Relaxed structures from a DFT study of interstitial He at the Si core of the basal 90° Shockley partial in SiC (P63mc)

They can include metastable forms and reference structures, such as a clean host or a free molecule. Learned potentials proposed many of the starting structures, and made any amorphous part.

The defect in the dipole's cell (C448HeSi448, charge +2), relaxed in r2SCAN:
897
Lattice="19.5527 -20.1928 -1.5565 17.7566 20.1928 1.5522 0 0 12.3107" pbc="T T T"
Si 8.974 -2.385 -0.184
C 8.889 -5.502 -0.063
C 17.577 -17.963 -0.017
Si 19.374 -17.341 -0.011
C 19.455 -15.449 -0.012
Si 15.946 -14.786 -0.014
Si 21.246 -14.825 -0.012
C 15.971 -12.9 -0.013
C 21.283 -12.922 -0.013
Si 14.21 -12.266 -0.013
Si 19.514 -12.288 -0.012
Si 24.853 -12.315 -0.02
C 14.205 -10.397 -0.013
C 19.52 -10.396 -0.011
C 24.865 -10.401 -0.014
Si 12.43 -9.784 -0.015
Si 17.743 -9.764 -0.011
Si 23.083 -9.762 -0.011
Si 28.433 -9.767 -0.017
C 12.412 -7.913 -0.019
C 17.72 -7.872 -0.009
C 23.074 -7.849 -0.007
C 28.441 -7.833 -0.01
Si 8.883 -7.349 -0.035
Si 14.171 -7.279 -0.011
Si 19.488 -7.244 -0.007
Si 24.855 -7.213 -0.007
Si 30.234 -7.21 -0.017
C 14.13 -5.404 -0.007
C 19.436 -5.352 -0.003
C 24.827 -5.295 -0.001
C 30.256 -5.281 -0.022
Si 10.644 -4.884 -0.018
Si 5.409 -4.811 -0.022
Si 15.873 -4.748 -0.003
Si 21.199 -4.714 -0.003
Si 32.086 -4.699 -0.015
Si 26.617 -4.648 0.02
C 10.653 -3.054 -0.007
C 5.49 -2.926 -0.019
C 15.774 -2.857 0.006
C 21.089 -2.814 -0.002
C 32.175 -2.789 -0.02
Si 13.987 -2.253 0.006
Si 3.79 -2.238 0.009
Si 19.264 -2.203 0.002
Si 24.673 -2.159 0.023
Si 30.409 -2.14 -0.042
C 13.787 -0.366 0.031
C 19.066 -0.315 0.007
C 24.378 -0.255 0.007
C 36.006 -0.303 -0.009
C 26.562 -2.709 0.066
C 4.053 -0.346 0.069
Si 5.933 0.243 0.122
Si 11.991 0.229 0.073
Si 27.362 0.601 0.149
Si 9.406 0.205 1.202
C 8.072 -3.027 1.363
C 8.969 2.095 1.413
C 20.23 -17.98 1.53
C 22.12 -15.467 1.528
C 16.805 -15.431 1.524
Si 23.921 -14.854 1.521
Si 18.587 -14.807 1.525
C 13.327 -12.877 1.526
C 18.623 -12.912 1.526
C 23.953 -12.941 1.521
Si 16.859 -12.278 1.526
Si 22.179 -12.299 1.525
C 11.549 -10.407 1.525
C 16.86 -10.396 1.527
C 22.19 -10.397 1.527
C 27.54 -10.411 1.522
Si 9.773 -9.802 1.523
Si 15.086 -9.772 1.527
Si 20.408 -9.765 1.529
Si 25.76 -9.762 1.525
C 9.765 -7.94 1.511
C 15.063 -7.891 1.526
C 20.39 -7.863 1.532
C 25.76 -7.836 1.531
Si 11.529 -7.321 1.526
Si 16.823 -7.256 1.53
Si 22.165 -7.234 1.532
Si 27.547 -7.199 1.534
C 6.256 -5.455 1.515
C 11.509 -5.462 1.53
C 16.772 -5.37 1.535
C 22.117 -5.334 1.536
C 27.549 -5.27 1.545
Si 8.029 -4.875 1.457
Si 13.241 -4.785 1.531
Si 18.525 -4.728 1.536
Si 23.889 -4.694 1.538
Si 29.37 -4.65 1.528
C 2.887 -2.871 1.54
C 13.168 -2.895 1.544
C 18.414 -2.833 1.541
C 23.781 -2.788 1.542
C 29.418 -2.721 1.522
Si 6.372 -2.357 1.526
Si 11.395 -2.309 1.528
Si 16.608 -2.217 1.546
Si 21.937 -2.189 1.541
Si 33.121 -2.174 1.525
C 1.342 -0.317 1.548
C 21.713 -0.296 1.542
C 33.355 -0.278 1.499
Si 19.891 0.33 1.547
Si 35.166 0.339 1.523
Si 29.951 0.465 1.502
C 3.353 2.193 1.55
C 19.734 2.22 1.548
C 30.076 2.321 1.546
Si 5.184 2.795 1.544
Si 10.754 2.757 1.516
Si 16.154 2.823 1.55
Si 31.875 2.915 1.537
C 5.249 4.696 1.535
C 10.689 4.659 1.532
C 16.07 4.712 1.545
C 21.401 4.75 1.549
C 31.922 4.79 1.538
Si 7.058 5.305 1.508
Si 12.47 5.315 1.541
Si 17.837 5.357 1.546
Si 28.432 5.47 1.545
C 7.078 7.228 1.526
C 12.445 7.226 1.541
C 17.8 7.251 1.545
C 23.122 7.279 1.547
C 28.426 7.326 1.54
Si 10.655 7.851 1.538
Si 16.013 7.87 1.544
Si 21.342 7.89 1.545
Si 26.652 7.924 1.546
C 10.658 9.771 1.541
C 16.008 9.765 1.543
C 21.33 9.764 1.543
C 26.644 9.779 1.537
Si 14.23 10.401 1.543
Si 19.558 10.397 1.543
Si 24.867 10.388 1.54
C 14.251 12.309 1.545
C 19.572 12.287 1.543
C 24.866 12.252 1.534
Si 16.041 12.929 1.545
Si 21.347 12.9 1.541
C 16.095 14.825 1.546
C 21.389 14.781 1.542
Si 17.893 15.449 1.547
Si 16.257 17.994 1.549
Si 27.58 -2.129 1.607
C 11.156 -0.42 1.594
C 16.396 -0.331 1.563
Si 3.153 0.302 1.566
Si 14.57 0.286 1.587
Si 24.922 0.531 1.553
C 14.386 2.178 1.553
C 24.952 2.34 1.564
Si 21.469 2.874 1.551
Si 26.693 2.994 1.615
C 26.67 4.836 1.564
Si 23.147 5.406 1.553
C 18.003 17.346 1.553
C 27.85 -0.202 1.714
C 6.745 -0.522 1.758
C 8.277 -0.526 2.471
Si 8.808 -2.356 2.906
Si 8.882 -7.336 3.045
C 8.878 -5.478 3.02
C 30.763 -0.24 2.989
Si 32.55 0.371 3.036
Si 7.943 2.718 2.972
C 7.955 4.641 3.026
C 17.57 -17.964 3.06
Si 19.368 -17.34 3.066
C 19.451 -15.448 3.065
Si 15.953 -14.778 3.065
Si 21.243 -14.824 3.065
C 15.977 -12.896 3.065
C 21.282 -12.922 3.064
Si 14.211 -12.27 3.067
Si 19.512 -12.288 3.066
Si 24.855 -12.317 3.058
C 14.207 -10.401 3.066
C 19.52 -10.396 3.067
C 24.866 -10.402 3.064
Si 12.433 -9.789 3.063
Si 17.742 -9.766 3.067
Si 23.083 -9.763 3.067
Si 28.433 -9.766 3.063
C 12.418 -7.924 3.059
C 17.719 -7.873 3.069
C 23.074 -7.85 3.07
C 28.441 -7.833 3.072
Si 14.173 -7.28 3.064
Si 19.487 -7.245 3.071
Si 24.855 -7.213 3.071
Si 30.233 -7.208 3.071
C 14.133 -5.404 3.066
C 19.434 -5.353 3.075
C 24.825 -5.298 3.075
C 30.255 -5.28 3.075
Si 5.409 -4.817 3.064
Si 10.617 -4.829 3.05
Si 15.873 -4.745 3.074
Si 21.196 -4.716 3.076
Si 32.083 -4.697 3.069
Si 26.612 -4.645 3.08
C 5.496 -2.94 3.072
C 10.575 -2.935 3.058
C 15.771 -2.852 3.082
C 21.082 -2.818 3.079
C 32.165 -2.793 3.069
C 26.548 -2.706 3.09
Si 3.785 -2.248 3.079
Si 13.979 -2.246 3.088
Si 19.26 -2.202 3.081
Si 24.665 -2.161 3.07
Si 30.391 -2.117 3.059
C 13.702 -0.365 3.143
C 3.972 -0.35 3.108
C 19.053 -0.316 3.08
C 24.381 -0.267 3.071
C 35.997 -0.302 3.071
Si 5.767 0.24 3.146
Si 0.506 0.322 3.091
Si 17.246 0.312 3.091
Si 22.505 0.363 3.087
C 6.069 2.131 3.067
C 11.665 2.12 3.088
C 17.075 2.204 3.086
C 22.363 2.246 3.09
C 32.702 2.26 3.068
Si 2.489 2.83 3.091
Si 13.454 2.783 3.092
Si 18.824 2.846 3.085
Si 24.077 2.93 3.132
Si 34.488 2.875 3.072
Si 29.284 3.021 3.1
C 13.379 4.681 3.082
C 18.744 4.73 3.084
C 24.04 4.791 3.097
C 29.302 4.861 3.08
Si 9.76 5.277 3.066
Si 15.157 5.336 3.085
Si 20.499 5.378 3.087
Si 25.787 5.449 3.106
Si 31.076 5.449 3.08
C 9.759 7.207 3.075
C 15.123 7.239 3.083
C 20.465 7.262 3.084
C 25.773 7.309 3.086
Si 7.979 7.858 3.069
Si 13.333 7.859 3.082
Si 18.682 7.88 3.083
Si 23.995 7.907 3.085
Si 29.313 7.927 3.081
C 13.332 9.767 3.082
C 18.673 9.765 3.082
C 23.985 9.769 3.079
Si 11.553 10.416 3.08
Si 16.899 10.399 3.082
Si 22.211 10.393 3.081
C 11.568 12.344 3.083
C 16.919 12.298 3.083
C 22.217 12.27 3.079
Si 13.367 12.948 3.082
Si 18.7 12.918 3.083
Si 23.99 12.871 3.073
C 18.753 14.808 3.085
C 13.41 14.852 3.083
Si 20.539 15.428 3.083
Si 15.223 15.466 3.085
C 15.326 17.367 3.086
Si 18.912 17.979 3.093
Si 11.821 0.221 3.189
C 27.535 2.394 3.156
Si 27.839 0.59 3.472
Si 8.34 0.213 4.294
C 8.058 -3.006 4.496
Si 29.952 0.543 4.473
C 8.797 2.081 4.503
C 20.228 -17.979 4.603
Si 22.038 -17.36 4.608
C 22.119 -15.465 4.602
C 16.804 -15.434 4.603
Si 23.92 -14.852 4.596
Si 18.586 -14.808 4.605
C 13.323 -12.886 4.605
C 18.623 -12.913 4.605
C 23.953 -12.94 4.597
Si 16.859 -12.278 4.605
Si 22.179 -12.299 4.602
C 11.55 -10.406 4.602
C 16.86 -10.396 4.606
C 22.19 -10.397 4.605
C 27.539 -10.413 4.599
Si 9.774 -9.803 4.597
Si 15.085 -9.77 4.604
Si 20.408 -9.764 4.606
Si 25.76 -9.762 4.604
C 9.766 -7.942 4.583
C 15.062 -7.888 4.605
C 20.391 -7.862 4.609
C 25.759 -7.835 4.609
Si 11.528 -7.318 4.589
Si 16.823 -7.255 4.608
Si 22.166 -7.231 4.61
Si 27.543 -7.191 4.613
C 6.257 -5.461 4.597
C 11.507 -5.456 4.583
C 16.771 -5.37 4.612
C 22.121 -5.33 4.614
C 27.531 -5.251 4.625
Si 8.02 -4.866 4.556
Si 13.247 -4.795 4.605
Si 18.524 -4.728 4.615
Si 23.896 -4.686 4.617
Si 29.335 -4.614 4.605
C 2.89 -2.865 4.62
C 13.183 -2.916 4.616
C 18.412 -2.834 4.62
C 23.799 -2.779 4.617
C 29.325 -2.629 4.597
Si 11.415 -2.363 4.628
Si 6.377 -2.298 4.608
Si 16.609 -2.217 4.622
Si 21.94 -2.185 4.618
Si 33.121 -2.176 4.601
C 1.357 -0.317 4.638
C 16.41 -0.331 4.629
C 21.682 -0.3 4.606
C 33.338 -0.28 4.59
Si 14.595 0.288 4.644
Si 19.878 0.329 4.617
Si 35.154 0.34 4.607
C 3.367 2.188 4.633
C 14.401 2.181 4.626
C 19.723 2.22 4.623
C 24.963 2.281 4.648
C 30.138 2.388 4.616
Si 10.684 2.684 4.6
Si 5.203 2.781 4.627
Si 16.161 2.826 4.625
Si 21.458 2.871 4.63
Si 31.894 2.942 4.614
C 10.657 4.619 4.611
C 5.256 4.686 4.615
C 16.075 4.714 4.622
C 21.397 4.751 4.624
C 26.664 4.839 4.649
C 31.939 4.81 4.615
Si 7.065 5.291 4.588
Si 12.453 5.295 4.618
Si 17.84 5.358 4.623
Si 23.14 5.418 4.63
Si 28.429 5.459 4.631
C 7.08 7.22 4.604
C 12.437 7.215 4.618
C 17.801 7.252 4.622
C 23.118 7.288 4.622
C 28.427 7.321 4.621
Si 10.653 7.851 4.614
Si 16.014 7.871 4.621
Si 21.339 7.893 4.622
Si 26.653 7.921 4.624
C 10.658 9.772 4.617
C 16.008 9.765 4.62
C 21.329 9.767 4.62
C 26.644 9.776 4.614
Si 14.23 10.403 4.62
Si 19.557 10.398 4.621
Si 24.868 10.389 4.617
C 14.251 12.312 4.62
C 19.571 12.286 4.621
C 24.867 12.256 4.611
Si 16.041 12.93 4.621
Si 21.346 12.899 4.619
C 16.094 14.826 4.623
C 21.388 14.779 4.62
Si 17.893 15.451 4.624
C 18.001 17.35 4.63
Si 16.254 17.994 4.627
Si 27.377 -2.075 4.675
C 6.594 -0.403 4.688
Si 3.18 0.297 4.665
Si 25.105 0.387 4.651
Si 26.669 2.988 4.685
C 11.027 -0.533 4.838
C 26.875 -0.235 4.808
C 9.484 -0.554 5.514
Si 8.974 -2.385 5.971
C 17.578 -17.965 6.136
Si 19.373 -17.341 6.143
C 19.455 -15.449 6.143
Si 15.944 -14.79 6.141
Si 21.245 -14.825 6.143
C 15.971 -12.903 6.142
C 21.283 -12.922 6.142
Si 14.209 -12.268 6.141
Si 19.514 -12.288 6.143
Si 24.853 -12.315 6.135
C 14.205 -10.398 6.142
C 19.52 -10.396 6.144
C 24.865 -10.402 6.142
Si 12.431 -9.784 6.14
Si 17.743 -9.764 6.144
Si 23.083 -9.762 6.144
Si 28.434 -9.769 6.138
C 12.412 -7.913 6.136
C 17.72 -7.872 6.146
C 23.074 -7.848 6.148
C 28.442 -7.837 6.144
Si 8.883 -7.349 6.12
Si 14.171 -7.279 6.144
Si 19.487 -7.244 6.149
Si 24.856 -7.209 6.15
Si 30.235 -7.213 6.134
C 8.889 -5.502 6.092
C 14.13 -5.403 6.149
C 30.258 -5.291 6.127
Si 10.644 -4.884 6.137
Si 5.409 -4.811 6.133
Si 32.081 -4.694 6.138
C 10.653 -3.055 6.148
C 5.49 -2.926 6.136
C 32.157 -2.784 6.131
Si 30.373 -2.115 6.117
C 24.223 -0.268 6.133
C 36.001 -0.303 6.141
C 30.634 -0.219 6.064
Si 32.496 0.374 6.116
C 11.692 2.121 6.144
C 32.697 2.257 6.148
Si 7.954 2.722 6.091
C 7.959 4.644 6.126
Si 9.76 5.28 6.145
Si 7.978 7.858 6.146
C 19.434 -5.352 6.153
C 24.827 -5.292 6.157
Si 15.873 -4.747 6.152
Si 21.196 -4.713 6.154
Si 26.615 -4.632 6.185
C 15.776 -2.855 6.162
C 21.082 -2.815 6.156
C 26.559 -2.689 6.242
Si 13.988 -2.253 6.162
Si 3.79 -2.238 6.165
Si 19.26 -2.2 6.159
Si 24.636 -2.128 6.181
C 13.789 -0.365 6.187
C 4.053 -0.346 6.225
C 19.055 -0.313 6.166
Si 11.992 0.23 6.229
Si 0.497 0.323 6.162
Si 17.238 0.312 6.174
Si 22.48 0.351 6.152
C 6.099 2.14 6.183
C 17.071 2.204 6.168
C 22.347 2.245 6.161
C 27.518 2.354 6.224
Si 13.467 2.795 6.156
Si 18.823 2.843 6.166
Si 24.06 2.941 6.166
Si 34.485 2.871 6.153
Si 29.272 2.955 6.173
C 13.384 4.688 6.158
C 18.744 4.729 6.163
C 24.03 4.804 6.161
C 29.295 4.823 6.164
Si 15.161 5.339 6.159
Si 20.499 5.377 6.165
Si 31.067 5.432 6.157
Si 25.781 5.453 6.179
C 9.76 7.209 6.152
C 15.126 7.24 6.159
C 20.466 7.262 6.162
C 25.77 7.314 6.165
Si 13.335 7.858 6.156
Si 18.683 7.88 6.161
Si 23.994 7.909 6.162
Si 29.313 7.929 6.158
C 13.334 9.765 6.157
C 18.673 9.765 6.16
C 23.984 9.771 6.156
Si 11.556 10.411 6.156
Si 16.898 10.399 6.16
Si 22.21 10.393 6.158
C 11.573 12.333 6.158
C 16.918 12.298 6.16
C 22.217 12.27 6.157
Si 13.369 12.947 6.16
Si 18.7 12.919 6.16
Si 23.991 12.868 6.152
C 18.753 14.809 6.162
C 13.413 14.85 6.161
Si 20.54 15.431 6.162
Si 15.224 15.465 6.162
C 15.326 17.367 6.163
Si 18.913 17.98 6.172
Si 5.933 0.243 6.277
Si 27.166 0.541 6.531
Si 9.406 0.205 7.358
C 8.072 -3.027 7.518
Si 8.029 -4.875 7.612
C 33.352 -0.281 7.647
Si 25.076 0.537 7.573
C 8.969 2.095 7.569
C 20.23 -17.98 7.685
C 22.12 -15.467 7.683
C 16.807 -15.431 7.679
Si 23.921 -14.854 7.676
Si 18.588 -14.806 7.68
C 13.327 -12.877 7.681
C 18.623 -12.912 7.681
C 23.953 -12.941 7.676
Si 16.859 -12.277 7.68
Si 22.179 -12.298 7.68
C 11.55 -10.405 7.68
C 16.86 -10.396 7.682
C 22.19 -10.397 7.683
C 27.54 -10.412 7.677
Si 9.773 -9.801 7.678
Si 15.086 -9.772 7.681
Si 20.408 -9.764 7.684
Si 25.76 -9.763 7.681
C 9.765 -7.94 7.666
C 15.063 -7.89 7.682
C 20.39 -7.863 7.687
C 25.761 -7.837 7.686
Si 11.529 -7.321 7.681
Si 16.823 -7.255 7.686
Si 22.164 -7.232 7.688
Si 27.549 -7.201 7.687
C 6.256 -5.455 7.67
C 11.509 -5.462 7.685
C 16.772 -5.37 7.691
C 22.116 -5.334 7.692
C 27.556 -5.276 7.696
Si 13.241 -4.784 7.687
Si 18.525 -4.727 7.693
Si 23.886 -4.687 7.693
Si 29.385 -4.668 7.681
C 2.887 -2.871 7.695
C 13.168 -2.895 7.7
C 18.415 -2.832 7.7
C 23.769 -2.788 7.7
C 29.452 -2.765 7.676
Si 6.372 -2.357 7.681
Si 11.396 -2.309 7.683
Si 16.609 -2.216 7.704
Si 21.932 -2.18 7.698
Si 33.119 -2.177 7.674
Si 27.662 -2.108 7.746
C 11.157 -0.42 7.75
C 1.34 -0.317 7.702
C 16.399 -0.33 7.724
C 21.689 -0.295 7.703
Si 3.152 0.302 7.721
Si 14.572 0.286 7.744
Si 19.89 0.329 7.707
Si 35.162 0.338 7.674
Si 29.934 0.396 7.664
C 3.352 2.193 7.704
C 14.386 2.178 7.709
C 19.727 2.22 7.705
C 30.087 2.289 7.705
C 24.915 2.387 7.712
Si 5.183 2.795 7.698
Si 10.754 2.757 7.672
Si 16.155 2.822 7.706
Si 21.464 2.869 7.702
Si 31.865 2.9 7.692
Si 26.663 3.003 7.746
C 5.249 4.696 7.69
C 10.69 4.659 7.687
C 16.071 4.712 7.701
C 21.398 4.75 7.704
C 31.922 4.782 7.694
C 26.667 4.851 7.724
Si 7.057 5.305 7.663
Si 12.47 5.315 7.696
Si 17.838 5.357 7.702
Si 23.144 5.412 7.707
Si 28.429 5.469 7.697
C 7.078 7.228 7.682
C 12.445 7.226 7.696
C 17.801 7.25 7.7
C 23.12 7.285 7.702
C 28.427 7.327 7.695
Si 10.655 7.85 7.692
Si 16.013 7.87 7.699
Si 21.341 7.891 7.701
Si 26.653 7.926 7.7
C 10.659 9.77 7.695
C 16.008 9.765 7.698
C 21.329 9.766 7.698
C 26.644 9.781 7.692
Si 14.23 10.401 7.697
Si 19.557 10.398 7.699
Si 24.867 10.388 7.695
C 14.251 12.309 7.698
C 19.572 12.287 7.698
C 24.866 12.252 7.69
Si 16.041 12.929 7.699
Si 21.347 12.9 7.696
C 16.094 14.825 7.7
C 21.389 14.781 7.697
Si 17.892 15.45 7.702
C 18.001 17.347 7.707
Si 16.254 17.994 7.702
C 6.745 -0.522 7.913
C 28.165 -0.246 7.879
C 8.277 -0.526 8.627
Si 8.808 -2.356 9.061
Si 7.943 2.718 9.127
C 17.574 -17.963 9.217
Si 19.371 -17.34 9.222
C 19.453 -15.448 9.22
Si 15.957 -14.774 9.218
Si 21.244 -14.823 9.22
C 15.978 -12.893 9.22
C 21.282 -12.921 9.219
Si 14.212 -12.268 9.22
Si 19.513 -12.288 9.221
Si 24.855 -12.317 9.213
C 14.207 -10.4 9.221
C 19.52 -10.396 9.223
C 24.866 -10.403 9.219
Si 12.433 -9.788 9.218
Si 17.742 -9.765 9.222
Si 23.084 -9.763 9.222
Si 28.434 -9.768 9.218
C 12.418 -7.923 9.215
C 17.719 -7.873 9.224
C 23.075 -7.849 9.225
C 28.442 -7.837 9.226
Si 8.882 -7.336 9.2
Si 14.173 -7.28 9.219
Si 19.488 -7.244 9.226
Si 24.856 -7.212 9.225
Si 30.237 -7.217 9.225
C 8.878 -5.478 9.175
C 14.133 -5.404 9.222
C 19.435 -5.352 9.231
C 24.828 -5.296 9.227
C 30.265 -5.301 9.228
Si 5.409 -4.817 9.219
Si 10.617 -4.829 9.205
Si 15.873 -4.746 9.229
Si 21.197 -4.713 9.232
Si 32.09 -4.704 9.223
Si 26.616 -4.646 9.22
C 5.495 -2.94 9.227
C 10.575 -2.935 9.213
C 15.771 -2.852 9.239
C 21.085 -2.815 9.24
C 32.184 -2.804 9.225
C 26.555 -2.706 9.205
Si 3.785 -2.248 9.234
Si 13.979 -2.247 9.244
Si 19.264 -2.202 9.241
Si 24.673 -2.131 9.2
Si 30.416 -2.129 9.21
C 19.065 -0.315 9.247
C 30.814 -0.251 9.16
C 35.996 -0.302 9.225
C 24.404 -0.242 9.167
Si 0.504 0.322 9.245
Si 22.556 0.362 9.21
Si 32.568 0.364 9.2
C 6.069 2.13 9.222
C 11.665 2.12 9.243
C 17.077 2.204 9.245
C 22.358 2.247 9.244
C 32.712 2.257 9.225
Si 2.489 2.83 9.246
Si 13.454 2.783 9.248
Si 18.827 2.845 9.242
Si 24.065 2.942 9.25
Si 34.492 2.874 9.226
Si 29.288 3.013 9.232
C 7.955 4.641 9.181
C 13.379 4.681 9.238
C 18.745 4.73 9.242
C 29.303 4.858 9.231
Si 9.76 5.277 9.221
Si 15.158 5.335 9.24
Si 20.5 5.377 9.242
Si 31.077 5.446 9.231
C 9.759 7.207 9.23
C 15.124 7.238 9.238
C 20.466 7.262 9.24
C 25.771 7.318 9.243
Si 7.979 7.858 9.224
Si 13.334 7.859 9.237
Si 18.683 7.88 9.239
Si 23.993 7.91 9.241
Si 29.314 7.929 9.233
C 13.333 9.766 9.237
C 18.673 9.765 9.237
C 23.983 9.772 9.235
Si 11.555 10.413 9.234
Si 16.899 10.399 9.237
Si 22.21 10.394 9.236
C 11.569 12.339 9.235
C 16.918 12.298 9.237
C 22.217 12.271 9.235
Si 13.368 12.947 9.235
Si 18.7 12.918 9.238
Si 23.99 12.871 9.228
C 18.752 14.808 9.239
C 13.411 14.85 9.234
Si 20.539 15.428 9.238
Si 15.223 15.465 9.238
C 15.326 17.366 9.238
Si 18.911 17.979 9.247
C 13.702 -0.365 9.299
C 3.971 -0.35 9.263
Si 5.766 0.24 9.301
Si 11.821 0.221 9.345
Si 17.252 0.313 9.253
C 27.536 2.38 9.289
C 24.033 4.805 9.256
Si 25.781 5.46 9.252
Si 27.88 0.57 9.555
Si 8.34 0.214 10.449
Si 30 0.557 10.618
C 9.765 -7.942 10.739
Si 11.528 -7.318 10.745
C 11.507 -5.456 10.738
Si 8.02 -4.866 10.711
Si 29.346 -4.626 10.747
C 8.057 -3.006 10.651
C 29.351 -2.664 10.73
Si 25.127 0.409 10.732
C 8.797 2.081 10.658
Si 7.065 5.291 10.743
C 20.229 -17.978 10.76
Si 22.039 -17.36 10.764
C 22.119 -15.465 10.758
C 16.806 -15.431 10.758
Si 23.921 -14.852 10.752
Si 18.588 -14.807 10.76
C 13.324 -12.881 10.759
C 18.623 -12.912 10.76
C 23.953 -12.94 10.752
Si 16.86 -12.276 10.76
Si 22.179 -12.298 10.757
C 11.55 -10.406 10.758
C 16.86 -10.395 10.762
C 22.19 -10.397 10.76
C 27.539 -10.413 10.754
Si 9.774 -9.802 10.753
Si 15.086 -9.77 10.76
Si 20.409 -9.763 10.761
Si 25.76 -9.762 10.758
C 15.062 -7.888 10.76
C 20.392 -7.861 10.764
C 25.76 -7.836 10.764
Si 16.823 -7.255 10.763
Si 22.168 -7.23 10.765
Si 27.544 -7.193 10.764
C 6.257 -5.461 10.752
C 16.772 -5.37 10.768
C 22.126 -5.327 10.769
C 27.535 -5.253 10.771
Si 13.247 -4.796 10.761
Si 18.524 -4.728 10.77
Si 23.902 -4.681 10.767
C 2.89 -2.865 10.775
C 13.182 -2.917 10.771
C 18.413 -2.834 10.776
C 23.818 -2.764 10.769
Si 11.414 -2.363 10.783
Si 6.376 -2.298 10.764
Si 16.61 -2.218 10.778
Si 21.957 -2.185 10.772
Si 33.134 -2.177 10.754
Si 27.365 -2.126 10.774
C 6.593 -0.403 10.842
C 1.357 -0.317 10.793
C 16.41 -0.331 10.786
C 21.747 -0.295 10.767
C 33.355 -0.281 10.757
Si 3.18 0.298 10.82
Si 14.596 0.288 10.8
Si 19.905 0.332 10.778
Si 35.163 0.339 10.768
C 3.367 2.188 10.788
C 14.402 2.181 10.782
C 19.732 2.22 10.783
C 24.967 2.293 10.781
C 30.149 2.402 10.764
Si 10.684 2.684 10.755
Si 5.203 2.781 10.782
Si 16.162 2.826 10.781
Si 21.466 2.871 10.777
Si 31.907 2.949 10.762
Si 26.668 3.005 10.789
C 10.656 4.619 10.766
C 5.256 4.686 10.77
C 16.075 4.714 10.778
C 21.4 4.75 10.783
C 26.666 4.847 10.794
C 31.944 4.816 10.769
Si 12.453 5.295 10.773
Si 17.84 5.358 10.779
Si 23.142 5.419 10.785
Si 28.431 5.466 10.774
C 7.081 7.22 10.759
C 12.437 7.215 10.774
C 17.802 7.251 10.778
C 23.119 7.288 10.782
C 28.427 7.324 10.774
Si 10.653 7.851 10.77
Si 16.014 7.871 10.776
Si 21.34 7.893 10.779
Si 26.653 7.924 10.778
C 10.659 9.771 10.773
C 16.008 9.765 10.776
C 21.329 9.767 10.776
C 26.644 9.778 10.77
Si 14.23 10.403 10.775
Si 19.557 10.398 10.776
Si 24.868 10.39 10.772
C 14.251 12.311 10.775
C 19.571 12.287 10.776
C 24.867 12.257 10.767
Si 16.041 12.929 10.776
Si 21.346 12.9 10.775
C 16.094 14.825 10.777
C 21.388 14.779 10.776
Si 17.892 15.451 10.779
C 18.002 17.35 10.785
Si 16.254 17.994 10.779
C 26.872 -0.245 10.881
C 11.026 -0.533 10.993
C 9.484 -0.554 11.669
He 28.619 -1.065 12.138
C 30.648 -0.211 12.236
Si 7.954 2.722 12.246
Si 0.501 0.323 12.32
Si 17.241 0.312 12.327
Si 22.512 0.373 12.319
Si 32.517 0.383 12.279
C 6.099 2.14 12.338
C 11.691 2.121 12.299
C 17.074 2.204 12.323
C 22.367 2.25 12.322
C 32.699 2.265 12.305
C 27.522 2.383 12.348
Si 13.466 2.795 12.311
Si 18.826 2.844 12.321
Si 24.081 2.935 12.301
Si 34.49 2.875 12.309
Si 29.3 2.991 12.307
C 7.959 4.644 12.281
C 13.384 4.688 12.313
C 18.745 4.729 12.319
C 24.041 4.793 12.322
C 29.296 4.839 12.314
Si 9.76 5.281 12.3
Si 15.16 5.339 12.314
Si 20.5 5.376 12.32
Si 31.075 5.442 12.308
Si 25.787 5.452 12.33
C 9.76 7.209 12.307
C 15.125 7.24 12.314
C 20.466 7.261 12.318
C 25.773 7.31 12.321
Si 7.979 7.858 12.302
Si 13.334 7.858 12.311
Si 18.683 7.88 12.317
Si 23.995 7.908 12.319
Si 29.313 7.93 12.312
C 13.334 9.765 12.313
C 18.673 9.765 12.315
C 23.985 9.77 12.312
Si 11.556 10.411 12.313
Si 16.898 10.399 12.315
Si 22.211 10.393 12.314
C 11.573 12.332 12.317
C 16.918 12.298 12.316
C 22.217 12.27 12.312
Si 13.37 12.944 12.316
Si 18.7 12.919 12.315
Si 23.991 12.869 12.308
C 13.417 14.846 12.318
C 18.752 14.809 12.317
Si 20.539 15.431 12.317
Si 15.227 15.464 12.318
C 15.334 17.364 12.32
Si 18.913 17.98 12.327
